First-principles data

At the DFT-r2SCAN level, the (0001) surface of SiGe [P-6m2] (19.4 Å film, hydrogen-capped) shows a distance between the film's outermost nuclei other than H of 16.85 Å and a shortest distance between two atoms other than H of 2.365 Å.

According to DFT-PBEsol, the (110) diamond cubic Si surface (H-passivated thin film, t = 5.8 Å) has a distance between the film's outermost nuclei other than H of 3.811 Å and a shortest distance between two atoms other than H of 2.343 Å.

At the DFT-PBEsol level, the (001) diamond-cubic Ge surface (H-passivated thin film, t = 7.1 Å) shows a distance between the film's outermost nuclei other than H of 5.587 Å and a shortest distance between two atoms other than H of 2.441 Å.